Calculated properties

NaAuBr3 (space group C2/m), [001], [010] shear strain component = +3.38%
functional: DFT (PBE)
energy relative to the unstrained cell: 0.473 meV/atom
shear stress: 0.144 GPa

B2 FeAl
functional: DFT (LDA)
magnetic moment: 0.3 μB/atom

Rh3Co7 (space group P3m1), biaxially strained by -1% in the (0001) plane
functional: DFT (LDA)
density of states within about 0.2 eV of the Fermi level: 1.124 states/eV per atom
spin polarisation near the Fermi level: -13.58 %
largest spin moment on one atom: 1.667 μB

hexagonal WO3 (space group P6/mmm), [11-20] axis strained by +1%, remaining dimensions unchanged
functional: DFT (PBE)
remark: doubtful
hole mass (harmonic mean over directions): 1.951 m_e